First-principles data

hafnium interstitial near the interface between monoclinic HfO2(001) and amorphous SiO2, distance to interface 2 = 1.1 Å, in a-SiO2, CN(O) = 5 at q = +4, CN(O) = 6 at q = -2 by HSE06 (remark: one site in one model; a metastable level; includes a wider rearrangement of the stack; the defect moves or rebonds away from this site; this method missed its lab check) -> E(+2/+1) − E_V, with E_V of amorphous SiO2 5.23 eV, (+2/+1) charge transition level below the CBM of amorphous SiO2 2.25 eV, trap energy above the monoclinic HfO2 valence band, +1/0 transition 3.64 eV, depth of the (+1/0) transition level below the m-HfO2 conduction-band edge 2.05 eV, E(+1/0) − E_V, with E_V of amorphous SiO2 4.25 eV, (+1/0) charge transition level below the CBM of amorphous SiO2 3.23 eV
SiC in P63mc, #186, 4H, uniaxial tensile stress along [2-1-13] by r2SCAN -> lateral strain in the [01-10] direction at 1% elongation -0.1 %, lateral strain in the [01-10] direction at 2.5% elongation -0.2 %, lateral strain in the [01-10] direction at 5% elongation -0.3 %, lateral strain in the [01-10] direction at 7.5% elongation -0.4 %, lateral strain in the [01-10] direction at 10% elongation -0.4 %, lateral strain in the [01-10] direction at 12.5% elongation -0.4 %
gas-phase dissociative ionization e⁻ + Zr(NEt2) → Zr + NEt2⁺ (rearranged) + 2 e⁻ by r2SCAN-D4//ωB97X-D3(BJ) (remark: not checked against measurements; a ground state's spin is unsure; an atom's spin-orbit lowering may be too small) -> thermodynamic energy threshold E_thr at 0 K 8.62 eV
appearance of Cl⁺ from gaseous SiCl3(NSi2H6) under electron impact (co-products: SiCl2(NSi2H6) + 2 e⁻) by B2GP-PLYP-D3(BJ)//ωB97X-D3(BJ) (remark: not checked against measurements) -> thermodynamic energy threshold E_thr at 0 K 17.60 eV